DFT results

ωB97X-D3(BJ) predicts that gaseous ZnMe(CH2Ph)⁺ (doublet, cation of: (benzyl)(methyl)zinc) has a Hirshfeld charge on Zn of 0.59 e, a Hirshfeld charge of the methyl ligand of -0.09 e, a Hirshfeld charge on the benzyl ligand of 0.50 e, a Zn Hirshfeld spin population of 0.08, a Hirshfeld spin population on the methyl ligand of 0.04 and a Hirshfeld spin population on the benzyl ligand of 0.87.